Computed values

- Tl2BeSiTe4 in I-42m, No. 121: HSE06 calculated smallest direct gap 0.81 eV, calculated Eg (with SOC) 0.53 eV, calculated smallest same-k valence-to-conduction gap with SOC 0.62 eV
- CsMnTiBr6 in C2, No. 5: r2SCAN+U+rVV10 energy above the convex hull 53 meV per atom, ρ_calc 3.65 g cm⁻³